Computed values

* thermal ALD cycle IrCl(CO)3 → purge → AlCl3 → purge → H2 → purge for IrAl on the Al/Ir-terminated (110) surface of IrAl, doses: 10 Pa for 2 s then 100 Pa for 10 s then 100 Pa for 10 s, with 5 s purges: a mean-field microkinetic model on optB88-vdW//rev-vdW-DF2 (worse than guessing on published processes) (remark: this model missed its lab check; growth from the precursor alone may be false; the model has no sink for the precursor's carbon, so any that stays limits growth; saturation is unsure, as dense layers rebuild the surface; unlimited, CVD-like growth from an endless supply of gas, off the film's composition) net number of Al atoms deposited per unit area per cycle at 400 °C 0.00 atoms/nm², net number of Ir atoms deposited per unit area per cycle at 400 °C 69 atoms/nm²
* monoclinic AlAu (No. 11), Au-rich by 0.2 at.%, β = 92°: RPBE + transition-state theory with r²SCAN vibrations (remark: the same calculation in r2SCAN missed its lab check on diffusion in compounds; a lower path may exist) Arrhenius activation energy at 300 °C of the net-transport (not tracer) diffusivity of Au (across (001)) 0.87 eV, log10 of the net-transport (not tracer) diffusivity of Au in cm²/s at 100 °C (across (001)) -17.6, log10 of the net-transport (not tracer) diffusivity of Au in cm²/s at 300 °C (across (001)) -13.2, log10 of the net-transport (not tracer) diffusivity of Au in cm²/s at 400 °C (across (001)) -12.1
* (001)-oriented SrRuO3/P4mm-BaTiO3/SrRuO3 heterostructure with RuO2-terminated electrodes under short-circuit boundary conditions, 17 cation layers, BaO-terminated, -1% biaxial strain, cubic perovskite SrRuO3 strained to match the film, abrupt interfaces, single domain: spin-polarized r²SCAN+rVV10 on geometries relaxed without spin (remark: the same calculation in HSE06 missed its lab check; sensitive to spin; a band edge is near the Fermi level in r2SCAN+rVV10, so carriers may spill into the film) electron Schottky barrier height with polarization pointing away from the interface 1.07 eV, electron barrier height for polarization directed toward the interface 0.18 eV, hole barrier height for polarization directed away from the interface 1.16 eV, depth of the valence-band maximum below the electrode Fermi level (P toward the interface) 2.06 eV
* silicon (No. 227), ordered alloy with Se substituting for 1 of 16 Si atoms, Si15Se (F-43m), uncharged cell, pure shear stress on (111) along [11-2], other stresses zero: RPBE Cauchy shear stress at 21% shear strain 4.72 GPa, Cauchy shear stress at 24.5% shear strain 5.28 GPa, Cauchy shear stress at 28% shear strain 5.79 GPa, Cauchy shear stress at 31.5% shear strain 6.11 GPa, Cauchy shear stress at 35% shear strain 6.19 GPa, Cauchy shear stress at 38.5% shear strain 6.17 GPa